| Formula | Case | Functional | Remark | Magnitude of the electrostatic potential step across a lone H-WSTe layer on this lattice [V] |
|---|---|---|---|---|
| bilayer of H-WSTe (S-W-Te from the bottom) sliding from AbA BcB to AbA CaC stacking | stacking sequence read from the bottom up, capital letters denote anions | r²SCAN+rVV10 | not checked against measurements | 1.459 |